DFT results

Q: What does hybrid DFT (HSE06) give for LaHf₂N₃ [No. 164]?
A: The calculated band gap is 0.00 eV.

Task: estimate the hybrid DFT (HSE06) result for RbBeCrTe3 [Cmcm].
Answer: calculated band gap 0.00 eV

Task: estimate the hybrid DFT (HSE06) result for C₁₁H₁₅ClN₄O₂ [No. 2].
Answer: calculated band gap 3.09 eV

Q: What does hybrid DFT (HSE06) give for KSbCl4 [C2/c]?
A: The calculated band gap is 3.53 eV.